{"formula": "monolayer CuInP2S6 in the CuInP2S6-type structure", "case": "at +2% biaxial strain, uniform polarization reversal at fixed lattice", "xc": "HSE06 on r²SCAN+rVV10 geometries", "remark": "not checked against measurements; not at this method's own saddle", "switching barrier [meV per 10-atom cell]": 274.48}
{"formula": "CuInP2S6-type monolayer of CuInP2Se6", "case": "uniform polarization reversal at fixed lattice", "xc": "r²SCAN+rVV10", "remark": "not checked against measurements", "switching barrier [meV per 10-atom cell]": 115.21}